DFT results

Q: What does HSE06 on r2SCAN geometries give for a Zn atom (bonded to 4 O; 3.03 Å from the defect) at an O vacancy holding one H (charge +1; as H on metal; the missing O was bonded to 1 In and 3 Zn; nearest metals Zn at 1.9 Å, Zn at 2.0 Å, Zn at 2.2 Å, In at 2.4 Å and Zn at 3.0 Å) in amorphous indium zinc oxide with an atomic In:Zn ratio of 1:1 (remark: such values missed their lab check; a learned potential made the glass)?
A: The ⁶⁷Zn NQCC (C_Q) is 20.1 MHz.

Q: What does HSE06 on r2SCAN geometries give for a Zn atom (bonded to 4 O at 1.92 to 2.22 Å) in InGaZnO$_{4}$ (amorphous, low density, 5.53 g/cm³) (defect-free, melt-quenched sample 2) (remark: such values missed their lab check; a learned potential made the glass)?
A: The ⁶⁷Zn NQCC (C_Q) is -27.5 MHz.

Q: What does HSE06 on r2SCAN geometries give for a Zn atom (bonded to 4 O; 3.74 Å from the defect) at an O vacancy (charge 0; the missing O was bonded to 1 In, 1 Ga and 1 Zn; nearest metals Ga at 1.5 Å, Zn at 1.7 Å, In at 2.4 Å, Zn at 3.2 Å and In at 3.7 Å) in a-InGaZnO (In:Ga:Zn = 5:1:6) (remark: such values missed their lab check; a learned potential made the glass)?
A: The ⁶⁷Zn NQCC (C_Q) is 16.9 MHz.

Task: estimate the LAK on r2SCAN geometries result for a Zn atom (bonded to 4 O at 1.89 to 2.09 Å) in a-InGaZnO (In:Ga:Zn = 4:2:3) (defect-free, melt-quenched sample 1) (remark: such values missed their lab check; a learned potential made the glass).
Answer: ⁶⁷Zn NQCC (C_Q) -25.4 MHz

Q: What does DFT (r2SCAN) give for a Zn atom (bonded to 5 O; to 4 O without the defect; 2.47 Å from the defect) at interstitial H (charge -1; as a hydroxyl; nearest metals Zn at 2.5 Å, Zn at 2.6 Å, In at 2.6 Å, In at 2.6 Å and In at 2.8 Å) in amorphous In-Zn oxide (In:Zn = 2:1) (remark: such values missed their lab check; a learned potential made the glass; it may ionize in a larger cell; metals trap two of the electrons, and in HSE06 such forms are almost never as stable as charge +1; includes a lasting rearrangement of the glass)?
A: The ⁶⁷Zn NQCC (C_Q) is 16.4 MHz and the electric field gradient asymmetry parameter is 0.50.

Task: estimate the DFT (r2SCAN) result for a Zn atom (bonded to 4 O at 1.89 to 2.05 Å) in a-InGaZnO (In:Ga:Zn = 1:1:2) (defect-free, melt-quenched sample 6) (remark: such values missed their lab check; a learned potential made the glass).
Answer: ⁶⁷Zn NQCC (C_Q) -17.2 MHz and electric field gradient asymmetry parameter 0.63

Task: estimate the HSE06 on r2SCAN geometries result for a Zn atom (bonded to 6 O; to 5 O without the defect; 3.15 Å from the defect) at an O vacancy holding one H (charge -1; as H on metal; the missing O was bonded to 2 In and 1 Zn; nearest metals In at 1.6 Å, In at 2.1 Å, In at 2.2 Å, Zn at 2.6 Å and Zn at 3.1 Å) in a-InGaZnO (In:Ga:Zn = 3:1:1) (remark: such values missed their lab check; a learned potential made the glass; it may ionize in a larger cell; metals trap two of the electrons, and in HSE06 such forms are almost never as stable as charge +1).
Answer: ⁶⁷Zn NQCC (C_Q) -12.3 MHz

Task: estimate the DFT (r2SCAN) result for a Zn atom (bonded to 4 O; 2.43 Å from the defect) at an O vacancy (charge +2; the missing O was bonded to 1 In and 3 Zn; nearest metals Zn at 2.1 Å, In at 2.2 Å, Zn at 2.3 Å, Zn at 2.4 Å and In at 3.4 Å) in amorphous indium zinc oxide with an atomic In:Zn ratio of 1:3 (remark: such values missed their lab check; a learned potential made the glass; includes a lasting rearrangement of the glass).
Answer: ⁶⁷Zn NQCC (C_Q) 32.7 MHz and electric field gradient asymmetry parameter 0.53

Q: What does HSE06 on r2SCAN geometries give for a Zn atom (bonded to 3 O; to 4 O without the defect; 2.53 Å from the defect) at an O vacancy holding one H (charge -1; as H on metal; the missing O was bonded to 2 In, 1 Ga and 1 Zn; nearest metals In at 1.5 Å, In at 1.8 Å, In at 2.6 Å, In at 2.8 Å and Ga at 3.4 Å) in amorphous In-Ga-Zn oxide (In:Ga:Zn = 2:3:1) (remark: such values missed their lab check; a learned potential made the glass; metals trap two of the electrons, and in HSE06 such forms are almost never as stable as charge +1)?
A: The ⁶⁷Zn NQCC (C_Q) is 50.8 MHz.

Q: What does LAK on r2SCAN geometries give for a Zn atom (bonded to 4 O; 3.44 Å from the defect) at an O vacancy holding one H (charge -1; as H on metal; the missing O was bonded to 4 Zn; nearest metals Zn at 1.9 Å, Zn at 2.1 Å, Zn at 2.1 Å, Zn at 2.8 Å and Zn at 3.0 Å) in amorphous In-Ga-Zn oxide (In:Ga:Zn = 1:1:4) (remark: such values missed their lab check; a learned potential made the glass; it may ionize in a larger cell; metals trap two of the electrons, and in HSE06 such forms are almost never as stable as charge +1)?
A: The ⁶⁷Zn NQCC (C_Q) is 24.6 MHz.

Task: estimate the DFT (r2SCAN) result for a Zn atom (bonded to 4 O; 3.93 Å from the defect) at an O vacancy holding two H (charge 0; as two H on metals; the missing O was bonded to 1 In and 3 Zn; nearest metals Zn at 2.0 Å, Zn at 2.1 Å, In at 2.4 Å, Zn at 2.6 Å and Zn at 2.6 Å) in amorphous indium zinc oxide with an atomic In:Zn ratio of 1:5 (remark: such values missed their lab check; a learned potential made the glass; the sign means little, as η is near 1).
Answer: ⁶⁷Zn NQCC (C_Q) 14.6 MHz and electric field gradient asymmetry parameter 0.90

Task: estimate the r2SCAN with semicore states result for a Zn atom (bonded to 5 O at 2.02 to 2.47 Å) in a-InGaZnO (In:Ga:Zn = 2:2:1) (defect-free, melt-quenched sample 4) (remark: such values missed their lab check; a learned potential made the glass).
Answer: ⁶⁷Zn NQCC (C_Q) 6.7 MHz

Q: What does LAK on r2SCAN geometries give for a Zn atom (bonded to 4 O at 1.98 to 2.03 Å) in amorphous In-Ga-Zn oxide (In:Ga:Zn = 2:1:2) (defect-free, quenched sample 2) (remark: such values missed their lab check; a learned potential made the glass)?
A: The ⁶⁷Zn NQCC (C_Q) is 35.8 MHz.

Q: What does LAK on r2SCAN geometries give for a Zn atom (bonded to 4 O at 1.96 to 2.10 Å) in amorphous In-Ga-Zn oxide (In:Ga:Zn = 4:1:1) (defect-free, quenched sample 2) (remark: such values missed their lab check; a learned potential made the glass)?
A: The ⁶⁷Zn NQCC (C_Q) is 48.0 MHz.

Task: estimate the DFT (r2SCAN) result for a Zn atom (with a share of the trapped electrons; neighbours O at 1.99, 2.00 and 2.08 Å; nearest metal Ga at 2.39 Å; 1.59 Å from the defect) at an O vacancy (charge 0; the missing O was bonded to 1 Ga and 2 Zn; nearest metals Ga at 1.4 Å, Zn at 1.6 Å, Zn at 2.2 Å, Ga at 3.1 Å and Ga at 3.5 Å) in amorphous gallium zinc oxide with an atomic Ga:Zn ratio of 1:1 (remark: such values missed their lab check; a learned potential made the glass).
Answer: ⁶⁷Zn NQCC (C_Q) 18.3 MHz and electric field gradient asymmetry parameter 0.65

Q: What does HSE06 on r2SCAN geometries give for a Zn atom (bonded to 4 O; 3.88 Å from the defect) at interstitial H (charge -1; as H on metal; nearest metals Zn at 1.6 Å, Zn at 1.6 Å, In at 2.7 Å, Zn at 3.1 Å and Zn at 3.2 Å) in a-InGaZnO (In:Ga:Zn = 1:3:6) (remark: such values missed their lab check; a learned potential made the glass; usually not the lowest form at this charge; includes a lasting rearrangement of the glass)?
A: The ⁶⁷Zn NQCC (C_Q) is -23.6 MHz.